Simulation summary

| Crystal | Symmetry | Case | Method | Remark | Result |
|---|---|---|---|---|---|
| Al3Ru4Ti | I4/mmm, #139 | - | DFT (PBEsol) | - | volume 13.4 Å3/atom |
| As4Ga3In3Sb2 | P3m1, #156 | - | DFT (PBEsol) | - | bulk elastic modulus 55 GPa |
| PbSnSrTe3 | Imm2, #44 | constrained to the CaSnPbTe3 lattice | DFT (r2SCAN) | - | mean nearest-neighbor separation 3.193 Å; ⟨d⟩ from the Sr site to its 6 NNs 3.258 Å |
| α-Bi2O5Se | - | -0.8% [001] uniaxial strain | HSE12+SOC | - | calculated energy gap 4.07 eV |
| Ca3S2Se | P-3m1 | -3.6% biaxial strain in the (10-10) plane | DFT (r2SCAN) | without LO-TO splitting | top zone-centre optical mode 326 cm^-1 |
| Cl6CsInK2 | R3, #146 | under biaxial strain of -2% in the (0001) plane | DFT (PBEsol) | without LO-TO splitting | top zone-centre optical mode 264 cm^-1 |
| Hf2NbS12V5 | P1, #1 | under biaxial strain of +2.4% in the (001) plane | hybrid DFT (HSE06) | without LO-TO splitting | top zone-centre optical mode 428 cm^-1 |
| Nb2FePtSn2 | I-42d | - | DFT-LDA | doubtful: it includes the strain energy of another functional's geometry | E_f -0.46 eV/atom |
| Ge4PbSi4Sn3 | P1, #1 | - | DFT (PBEsol) | - | density of states N(E) averaged over approximately EF ± 0.4 eV 0.092 states/eV per atom; shear modulus (VRH average) 36.45 GPa; E_VRH 91.08 GPa; largest normal-mode wavenumber at the simulation cell's Brillouin-zone center 416.2 cm^-1; formation energy referenced to the C2/m phases of SnGeSi and PbGeSi 3.936 meV per atom; isotropic Poisson ratio (VRH) 0.249 |
| PtNO2F6 | Cmmm | at 1 GPa | HISS | - | maximum local spin moment 0.554 μB |
| BaB2HfO6 | R-3c | - | DFT (PBEsol) | - | orientationally averaged effective hole mass (harmonic average) 7.675 m_e; shear modulus (VRH average) 35.46 GPa; E_VRH 95.02 GPa; single-crystal elastic constant C11 232.9 GPa; single-crystal elastic constant C12 80.73 GPa |
| LaHBrI | R3m | at 2 GPa | HSE06+D3 | - | a-axis lattice constant 4.094 Å; unit-cell edge length c 21.41 Å; density 5.559 g/cm3; mean nearest-neighbor separation 2.738 Å; smallest first-neighbour distance of lanthanum 2.364 Å; longest La–X distance (X = first-shell neighbor) 2.364 Å |
| As2Ga5N3 | R3m, #160 | P = 7.5 GPa | r2SCAN+D4 | - | volume 14.4 Å3/atom |
| PdTeO3 | P21/m | - | PBEsol+DMFT | - | largest screened d-shell local moment in the paramagnetic phase 0.000 μB; largest instantaneous d-shell magnetic moment 0.800 μB |
| GaOPZn | Pca2_1, #29 | - | DD-PBE0 | - | calculated energy gap 1.90 eV |
| Co2O7P2 | C2/m, #12 | - | PET-OMat-S (machine-learned potential) | - | lowest ω_opt(Γ) (< 0 if imaginary) 93.23 cm^-1 |
| YInSc2Te2 | P4mm | +1.6% biaxial strain in the (001) plane, other dimensions held | DFT (r2SCAN) | - | lowest ω_opt(Γ) (< 0 if imaginary) 24.59 cm^-1 |
| HgMgO3Zn | P2/m, #10 | +2% strain along [001], no Poisson relaxation | DFT (r2SCAN) | - | static k value 15.4 |
| Ag5Sn | P-62m, #189 | under biaxial strain of -2% in the (0001) plane | DFT (r2SCAN) | without LO-TO splitting | top zone-centre optical mode 154 cm^-1 |
| Te2Zr | R-3m, #166 | - | r2SCAN+D3(BJ) | without LO-TO splitting | top zone-centre optical mode 215 cm^-1 |
| Cs2CaH2F2 | I4/mmm | - | optB88-vdW | - | orientationally averaged effective hole mass (harmonic average) 1.323 m_e; shear modulus (VRH average) 14.09 GPa; E_VRH 36.02 GPa; single-crystal elastic constant C11 67.37 GPa; single-crystal elastic constant C12 16.52 GPa |
| NbPtTa2 | Fm-3m, #225 | - | DFT-LDA | - | E_f -0.28 eV/atom |
| CrMo2Pt8W | I4/mmm, #139 | - | BLYP | - | total magnetic moment per atom 0.08 μB/atom |
| CaO3SSr3 | Amm2, #38 | - | DFT (r2SCAN) | - | volume 18.7 Å3/atom |